Formula	Method	Remark	Result
Fm-3m YP(100) on top of Fd-3m Si(100)	r2SCAN+rVV10	this method failed a lab check: work of separation	work of separation 1.25 J/m²
I41/a CaMoO4(101) on Pnna SnWO4(110)	r2SCAN+rVV10	-	work of separation 0.77 J/m²; shortest distance across 2.09 Å; interface dipole -0.52 eV
P3_121 BaZnO2(10-10) on top of P6_3/mmc InGaO3(0001)	r2SCAN+rVV10	-	work of separation 2.30 J/m²; shortest distance across 1.78 Å; interface dipole -2.01 eV
Pnma SrCaGe(001) on R-3c Al2O3(0001)	r2SCAN+rVV10	-	work of separation 2.03 J/m²; shortest distance across 2.35 Å; interface dipole 1.25 eV
CuAu(101)–MoB2(01−12) interface	r2SCAN+rVV10	-	work of separation 2.94 J/m²; work of adhesion (at most twice the metal's surface energy) 2.81 J/m²; contact angle 0 degrees; spacing 1.71 Å
R-3m MgAl2Se4(0001) on top of I-42d MgGeP2(110)	r2SCAN+rVV10	-	work of separation 0.19 J/m²; shortest distance across 3.57 Å; interface dipole -0.19 eV
R-3c Ni3C(01-12) on top of Cmcm MgTi2O5(001)	r2SCAN+rVV10	this method failed a lab check: work of separation	work of separation 1.71 J/m²
P4_2/mnm CrO2(101) on top of P-3m1 ZrTe2(0001)	r2SCAN+rVV10	-	work of separation 0.34 J/m²; shortest distance across 2.98 Å; contact potential 0.89 eV